Calculated properties

[RPBE on r²SCAN+rVV10 geometries] Ir single atom on pristine 1H-phase MoS2 monolayer, free-standing (remark: not checked against measurements): penetration barrier through the sheet from the landing site = 3.58 eV